{"compound": "cubic GeS8V4", "method": "PBE", "density of states within about 0.4 eV of the Fermi energy [states/eV per atom]": 0.474, "spin polarization near the Fermi level [%]": -21.26, "largest single-site spin moment (m_max) [μB]": 0.852, "observed": "ordered moment = 0.5 μB (for V, neutron diffraction)"}
{"compound": "ordered Hf0.5Ti0.5NbN2", "space_group": "P2/m", "system": "+1.5% biaxial strain in the (001) plane, other dimensions held", "method": "MACE-MPA-0 (machine-learned potential)", "energy relative to the unstrained structure [meV/atom]": 9.060, "mean biaxial stress (tension positive) [GPa]": 8.553}
{"compound": "ZrGeSi2O8", "space_group": "Pm", "method": "PBEsol", "reciprocal of the direction-averaged inverse hole effective mass [m0]": 1.720}
{"compound": "ordered Cd0.625Hg0.375S0.875Se0.125", "space_group": "R3m", "system": "+4.5% uniaxial strain along [0001], other dimensions held", "method": "Stillinger-Weber (force field)", "energy relative to the unstrained structure [meV/atom]": 17.47, "uniaxial stress (tension positive) [GPa]": 4.800}
{"compound": "TaTiC2", "space_group": "P4/mmm", "method": "optB88-vdW", "calculated bandgap energy [eV]": 0.00}
{"compound": "ordered GaSe0.5S0.5", "space_group": "P6_3mc", "system": "-1.5% biaxial strain in the (0001) plane, other dimensions held", "method": "r2SCAN+D4", "electron band mass [m0]": 0.50}
{"compound": "cubic perovskite NbO3Sr", "system": "+1% biaxial strain in the (001) plane", "method": "r²SCAN", "density of states within about 0.2 eV of the Fermi energy [states/eV per atom]": 0.248, "energy relative to the unstrained structure [meV/atom]": 2.810, "mean biaxial stress (tension positive) [GPa]": 3.689}
{"compound": "ordered NbAs0.5P0.5", "space_group": "Cm", "system": "-3% uniaxial strain along [100]", "method": "r²SCAN", "density of states within about 0.4 eV of the Fermi energy [states/eV per atom]": 0.238, "energy relative to the unstrained structure [meV/atom]": 10.22, "uniaxial stress (tension positive) [GPa]": -6.468}
{"compound": "Al2IrTa", "space_group": "I-4m2", "method": "PBE", "N(E_F) [states/eV per atom]": 0.556, "average Fermi velocity [10⁵ m/s]": 3.513}
{"compound": "ordered SrZr0.5Ti0.5O3", "space_group": "Amm2", "system": "at 2 GPa", "method": "LDA+U", "reciprocal of the direction-averaged inverse hole effective mass [m0]": 1.681}
{"compound": "Sc2SeTe2", "system": "freestanding sheet", "method": "HSE06", "calculated bandgap energy [eV]": 1.32}
{"compound": "ordered Mg0.75Zn0.25O", "space_group": "P-43m", "method": "PBE", "lowest ω_opt(Γ) (< 0 if imaginary) [cm-1]": 179.6, "⟨ε_∞⟩": 3.356, "mean long-wavelength refractive index": 1.832, "extraordinary minus ordinary refractive index": 0.000}
{"compound": "V3S2Se4", "system": "sheet", "method": "PBEsol", "remark": "doubtful", "workfunction [eV]": 5.00}
{"compound": "AlAsGaN", "space_group": "P3m1", "system": "-3% biaxial strain in the (0001) plane, other dimensions held", "method": "LAK", "remark": "doubtful", "N(E_F) [states/eV per atom]": 0.101}
{"compound": "NbO8Ta2Ti", "space_group": "Cmmm", "method": "LDA", "density of states within about 0.4 eV of the Fermi energy [states/eV per atom]": 0.543}
{"compound": "AgAlLi2", "space_group": "Fm-3m", "method": "RPBE", "density of states within about 0.2 eV of the Fermi energy [states/eV per atom]": 0.322, "average Fermi velocity [10⁵ m/s]": 10.20, "G_VRH [GPa]": 20.05, "VRH-averaged elastic modulus E [GPa]": 51.82, "elastic tensor component C11 [GPa]": 47.57, "elastic tensor component C12 [GPa]": 38.59}